DFT results

| Formula | Symmetry | Case | Theory | Remark | Result |
|---|---|---|---|---|---|
| elementary step cyclo[C(CO)CHCHCHCH]* → cyclo[CCHCHCHCH]* + CO* over Rh(100) | - | - | optB88-vdW//rev-vdW-DF2 | the same calculation in rev-vdW-DF2 missed its lab check | forward barrier Ea,fwd, referenced to the adsorbed reactant 0.79 eV; transition-state energy relative to the gas-phase reactant -2.99 eV |
| monoclinic ZrO2 | P21/c | C–Hf defect pair (C_O–Hf_Zr), charge -1, spin 1/2, on the O site with 4 Zr at a mean 2.21 Å, about C1 symmetry, nucleus: C with 3 Zr at 2.17 to 2.27 Å and 1 Hf at 2.23 Å, part of the defect and with the most spin | PBEsol on HSE06 geometries | this charge is never the stable one | ¹³C Fermi contact term a 30.3 MHz; anisotropic ¹³C HFC A_aniso (A∥ = A_iso + 2A_aniso) 52.9 MHz; integrated spin magnetization in the atom's Voronoi volume 0.637 electrons |
| N2O(ad) → N2(ad) + O(ad) on Cp/Ir(111) (Cp precoverage 1.9 × 10¹⁴ cm⁻²) | - | 1.61 nm² cell | optB88-vdW//rev-vdW-DF2 | the same calculation in rev-vdW-DF2 missed its lab check on clean surfaces' barriers; the layer rearranges into a lower form than its reference; the layer has a lower arrangement that the search missed; counts from the reactant's rearranged layer; the top may be too high, as its layer is in a higher form than the reactant's | forward barrier Ea,fwd, referenced to the adsorbed reactant 0.09 eV |
| H loss from Si2H6* to give SiH3SiH2* and H* on the Si-terminated (110) facet of Mo3Si already carrying 5.9 I adatoms per nm² | - | 1.35 nm² cell | optB88-vdW//rev-vdW-DF2 | the same calculation in rev-vdW-DF2 missed its lab check on clean surfaces' barriers; getting through the layer probably has a higher barrier; it binds differently on the clean surface | transition-state destabilisation relative to the clean surface, both energies referenced to the gas (positive = less stable) 1.57 eV |
| Ni2Si | Pnma | Co2Si-type structure, axes b < a < c, in shear on (101) along [010], other stresses relaxed | RPBE | - | Cauchy shear stress at 1.4% shear strain 0.87 GPa; Cauchy shear stress at 3.5% shear strain 2.17 GPa; Cauchy shear stress at 7% shear strain 4.24 GPa; Cauchy shear stress at 10.5% shear strain 6.02 GPa; Cauchy shear stress at 14% shear strain 7.38 GPa; Cauchy shear stress at 17.5% shear strain 8.21 GPa |
| In-Ga-Zn oxide (amorphous, 4:1:1 metal atomic ratio) | - | O atom (neighbours Ga at 1.85 Å (which has 4 O), In at 2.10 Å (4 O), In at 2.49 Å (6 O)), defect-free, quenched sample 7 | r²SCAN ΔSCF | not checked against measurements; a learned potential made the glass | oxygen 1s core-level binding energy minus its mean value in the film without defects 0.14 eV |
| C | Fd-3m | substitutional Ru (Ru_C), charge -1, spin 1/2, about C3v symmetry, nucleus: C with 4 C at 1.54 to 1.56 Å, 3.1 Å from the atom with the most spin, mean of 3 alike | r²SCAN on HSE06 geometries | in a test radical the isotropic part was over 25% off the all-electron value | ¹³C Fermi contact term a 9.61 MHz; anisotropic ¹³C HFC A_aniso (A∥ = A_iso + 2A_aniso) 0.49 MHz |
| rutile GeO2 | P42/mnm | N–N defect pair (N_O–N_O), charge +1, spin 1/2, about C1 symmetry, nucleus: Ge with 5 O at 1.87 to 1.89 Å and 1 N at 2.08 Å, 3.11 Å from the atom with the most spin | HSE06 | this charge is never the stable one; the sign means little, as η is near 1 | germanium-73 quadrupole coupling constant (QCC) 19.7 MHz; asymmetry parameter of the electric-field-gradient (EFG) tensor 0.98 |
| elementary step CH2CHCHC* → CHCHCHC* + H* on the Al/Cu-terminated θ-CuAl2(101) surface | - | - | harmonic transition-state theory on rev-vdW-DF2 | this method missed its lab check on barriers | base-10 logarithm of the per-site reverse rate constant in s⁻¹ at 300 °C and unit coverages 6.7 |
| Si-I | - | Pt–Se defect pair (Pt_Si–Se_Si), net spin 0 μB at charge +2 and 1 μB at charge +1 | HISS | such values missed their lab check | Franck–Condon shift dFC in charge state +2, from the geometry of charge state +1 0.15 eV; Huang-Rhys parameter for charge state +2, from the relaxed geometry of charge state +1 7.2; energy of the effective phonon mode at charge +2, 1D configuration coordinate for the +2/+1 transition 21 meV; Franck–Condon shift dFC in charge state +1, from the geometry of charge state +2 0.14 eV; Huang-Rhys parameter for charge state +1, from the relaxed geometry of charge state +2 7.0; energy of the effective phonon mode at charge +1, 1D configuration coordinate for the +2/+1 transition 21 meV |
| the product complex of the gas-phase protolysis Sc(MeCp)3 + HI → Sc(MeCp)2I + MeCpH | - | singlet; MeCpH: 1-methylcyclopentadiene | r²SCAN-D4//ωB97X-D3(BJ) | not checked against measurements | ΔH(298 K) relative to separated reactants -143.4 kJ/mol |
| the reaction CH3C(CH2)O* → CH2C(CH2)O* + H* on Pt(111) | - | - | rev-vdW-DF2 | - | carbon-hydrogen distance in the activated complex (bond being broken) 1.45 Å; rigid-slab imaginary frequency at the first-order saddle point, given as a positive number 841 1/cm; transition-state net Bader charge of the adsorbate -0.09 e; ZPE correction to Ea,fwd -0.14 eV |
| transition state for diffusion of N into the Si/Ti-terminated C54-TiSi2(131) surface | - | axes a < b < c, the most weakly bound atom of an adsorbed layer of 5.4 N atoms/nm² (4 per cell), with the others left on the surface, between its most stable site up to 2.15 Å deep and that 2.15 to 4.3 Å deep | rev-vdW-DF2 | - | largest atomic displacement in the host lattice caused by all the cell's nitrogen atoms together 0.94 Å; host-lattice strain energy per cell due to all N atoms 3.21 eV |
| polar orthorhombic (Pca21) ZrO2 with Sc on 6.25% of the cation sites and Cl on 3.12% of the anion sites | - | stress-free, one quasi-random Zr30Sc2O62Cl2 cell, uniform polarization reversal with the polar and spacer layers swapping roles | r²SCAN+rVV10 | - | volume per cation at the transition state 35.21 Å3; calculated VBM–CBM gap (at the transition state) 4.43 eV |
| reaction HI* → H* + I* on Ru(0001) precovered with 0.6 cymene per nm² | - | 1.59 nm² cell, cymene: p-cymene | harmonic transition-state theory on optB88-vdW//rev-vdW-DF2 | the same calculation in rev-vdW-DF2 missed its lab check on clean surfaces' barriers; the path may rise further; only an estimate, as no saddle converged | base-10 logarithm of the per-site reverse rate constant in s⁻¹ at 300 °C and unit coverages -6.7 |
| TiAl | P4/mmm | L10 structure, in shear on (111) along [1-10], other stresses relaxed | PBEsol | - | Cauchy shear stress at 1.4% shear strain 0.70 GPa; Cauchy shear stress at 3.5% shear strain 1.66 GPa; Cauchy shear stress at 7% shear strain 3.30 GPa; Cauchy shear stress at 10.5% shear strain 4.91 GPa; Cauchy shear stress at 14% shear strain 6.31 GPa; Cauchy shear stress at 17.5% shear strain 7.26 GPa |
| SiH4* on Si-terminated RhSi(011) (MnP prototype, b < a < c) at a preadsorbed Si coverage of 15.2 nm⁻² | - | 1.58 nm² cell | rev-vdW-DF2 | this method missed its lab check on clean surfaces; it binds differently on the clean surface | coverage-induced change in adsorption energy from the clean surface (positive if weaker) 0.13 eV |
| short-circuited TiN(111)/Al0.67Sc0.33N(0001)/TiN(111) capacitor with a wurtzite film and Ti-terminated electrodes | - | 8 cation planes thick, ordered alloy with zigzag chains of the rarer cation, rock-salt TiN strained to fit the film, single domain, with 1/3 F added for each outermost cation at its top interface, polarized toward the top interface, planes counted from the interface that the polarization points away from | r²SCAN+rVV10 | not checked against measurements; the electrode is strained by up to 5.6% | out-of-plane polar cation–anion displacement in cation layer 1 0.62 Å; out-of-plane polar cation–anion displacement in cation layer 2 0.51 Å; out-of-plane polar cation–anion displacement in cation layer 3 0.52 Å; out-of-plane polar cation–anion displacement in cation layer 4 0.53 Å; out-of-plane polar cation–anion displacement in cation layer 5 0.53 Å; out-of-plane polar cation–anion displacement in cation layer 6 0.51 Å |
| dissociation of adsorbed CH3CH2OH into adsorbed CH3CH2O and H on Mo(110) at an EtCp precoverage of 2.3 nm⁻² | - | 1.75 nm² cell | rev-vdW-DF2 | not checked against measurements | reaction energy relative to isolated adsorbed species, without coadsorbate interactions -1.75 eV |
| In-Ga-Zn oxide (amorphous, 1:4:1 metal atomic ratio) | - | In atom (bonded to 6 O; 3.90 Å from the defect) at interstitial H (charge -1; as H on metal; nearest metals Ga at 1.6 Å, Zn at 1.8 Å, Ga at 2.8 Å, Ga at 2.9 Å and Ga at 3.0 Å) | HSE06 on r²SCAN geometries | such values missed their lab check, which had only other elements; a learned potential made the glass; usually not the lowest form at this charge | indium-115 quadrupolar coupling C_Q 67 MHz |
| saddle point for the gas-phase MoOCl4 + CH3SH → MoO(CH3S)Cl3 + HCl protonolysis reaction | - | singlet path | ωB97X-D3(BJ) | - | imaginary frequency magnitude 666 1/cm; Σq_Hirshfeld (atoms of reactant 1) -0.09 e |
| clean W(110) | - | one impact of a neutral 25 eV Ne atom, incident along the normal, aimed at a point 0.1 Å from the highest W atom, on a line that passes 0.10 Å from W at the top and 1.48 Å from W 2.1 Å below the top, slab at 0 K, at the moment of the greatest force on the projectile | r²SCAN molecular dynamics | one trajectory, not a mean | force experienced by the projectile 100.3 eV/Å; projectile distance to the closest tungsten atom 1.30 Å; vertical distance of the projectile below the host's top atom (negative above it) -1.27 Å; projectile KE 0.10 eV |
| attack of water on SiF3-OGa(OH)2(H2O) (a cluster representing gallium silicate) that breaks the Si–O bond in aqueous solution | - | 3 further explicit waters, in pure water, associative path | ωB97M-V/C-PCM//B3LYP-D4 | this method missed its lab check; the change with temperature is unreliable; the metal has fewer neighbors than in many solids, so may react far more easily than its film; the metal may hold too few waters; forms with a further bridge, which can be much lower, were left out | base-10 logarithm of the per-bond Eyring rate (s⁻¹) in neat water at 80 °C 7.0; base-10 logarithm of the per-bond Eyring rate (s⁻¹) in neat water at 160 °C 7.4 |
| wurtzite AlN | - | Os substitutional on Al (Os_Al), charge -2, spin 3/2, about C3v symmetry, nucleus: N with 3 Al at 1.83 Å and 1 Os at 2.21 Å, 2.21 Å from the atom with the most spin, mean of 3 alike | DD-PBE0 on HSE06 geometries | - | ¹⁴N Fermi contact hyperfine constant 4.61 MHz; ¹⁴N anisotropic hyperfine constant b (A∥ = a + 2b) 0.58 MHz; ¹⁴N quadrupole coupling constant e²qQ/h 1.10 MHz; integrated spin magnetization in the atom's Voronoi volume 0.111 electrons |